crystal; symmetry; case; functional; energy in PBE above the mixture of its competing phases [meV per atom]
ZrOsP; P-62m; compare: mixture; PBE against the same mixture; 14